When one impact of a neutral 35 eV Ar atom on fluorinated m-HfO₂(1̄11) (18.3 F/nm²) (incident normally, aim point 0.1 Å from the uppermost atom, F, path passing F 1.8 Å above the top at 0.08 Å and Hf at the top at 0.69 Å, slab at 0 K) is calculated with r2SCAN molecular dynamics (remark: not checked against measurements; the total energy wasn't well conserved; one trajectory, not a mean), the kinetic energy of the reflected Ar is 0.22 eV, the share of its energy that the reflected Ar keeps is 0.6 % and the kinetic energy of the F ejected from the front is 4.42 eV.